Compound; Symmetry; Case; Functional; Remark; Result
NiCr5Te8; No. 10; -; r2SCAN; -; "density of electronic states g(E) within roughly 0.4 eV on either side of the Fermi level 0.375 states/eV per atom; degree of spin polarisation around EF 13.04 %; largest on-site spin moment 3.500 μB"
NiPd5Fe6; No. 71; -; r2SCAN; -; "density of electronic states g(E) within roughly 0.4 eV on either side of the Fermi level 0.630 states/eV per atom; degree of spin polarisation around EF -59.02 %; largest on-site spin moment 3.230 μB"
Y8C2BiPb3; No. 38; ε_biax = +1.6% in the (001) plane, all other strains zero; HSE12s; -; density of electronic states g(E) within roughly 0.4 eV on either side of the Fermi level 0.399 states/eV per atom
Ga3B5N5As3; P3m1; on the lattice of Al3B5N5As3; OFR2; -; density of electronic states g(E) within roughly 0.4 eV on either side of the Fermi level 0.292 states/eV per atom
SnAg2BeTe4; No. 1; -; r2SCAN; -; "density of electronic states g(E) within roughly 0.4 eV on either side of the Fermi level 0.184 states/eV per atom; relative energy vs. I-42m ordering 9.541 meV per atom"
NiFe2Zr3; No. 139; -; r2SCAN; -; "density of electronic states g(E) within roughly 0.4 eV on either side of the Fermi level 0.827 states/eV per atom; degree of spin polarisation around EF -10.54 %; largest on-site spin moment 1.696 μB"
PtPdV; No. 47; -; r2SCAN+SOC; -; density of electronic states g(E) within roughly 0.4 eV on either side of the Fermi level 0.744 states/eV per atom
Gd3CdO; No. 166; uniaxially strained by -3% along [0001]; HSE06; -; "density of electronic states g(E) within roughly 0.4 eV on either side of the Fermi level 0.475 states/eV per atom; largest on-site spin moment 7.077 μB"
VHf2TiO8; No. 21; under biaxial strain of -1% in the (100) plane; OFR2; doubtful: the run may have ended in a false, metastable or unconverged electronic or spin state; "density of electronic states g(E) within roughly 0.4 eV on either side of the Fermi level 0.276 states/eV per atom; degree of spin polarisation around EF 97.61 %; largest on-site spin moment 0.970 μB"
Ti2Zr3Si3; No. 63; -; OFR2; -; density of electronic states g(E) within roughly 0.4 eV on either side of the Fermi level 0.838 states/eV per atom
Ni3PdRu2GeSi2; No. 38; Amm2-type order, 67% pairs of dissimilar atoms; r2SCAN; -; density of electronic states g(E) within roughly 0.4 eV on either side of the Fermi level 0.561 states/eV per atom
ScCoC; P42/mmc; spins ferromagnetic; PBEsol; -; "density of electronic states g(E) within roughly 0.4 eV on either side of the Fermi level 0.647 states/eV per atom; degree of spin polarisation around EF -6.88 %"
Ge3Si6C5; R3m; -; r2SCAN+rVV10; -; density of electronic states g(E) within roughly 0.4 eV on either side of the Fermi level 0.237 states/eV per atom
Nb2FeCa3O9; No. 164; pressurized to 6 GPa; r2SCAN; -; "density of electronic states g(E) within roughly 0.4 eV on either side of the Fermi level 0.138 states/eV per atom; degree of spin polarisation around EF -91.92 %; largest on-site spin moment 3.764 μB"
SnPdTeSe3; No. 4; uniaxially strained by +2% along [010]; PBEsol; -; "density of electronic states g(E) within roughly 0.4 eV on either side of the Fermi level 0.349 states/eV per atom; strain-induced change in total energy 1.026 meV per atom; σ (uniaxial, tension positive) 0.539 GPa"
AlHfZr4N6; No. 12; under biaxial strain of -1% in the (001) plane; HISS; -; density of electronic states g(E) within roughly 0.4 eV on either side of the Fermi level 0.196 states/eV per atom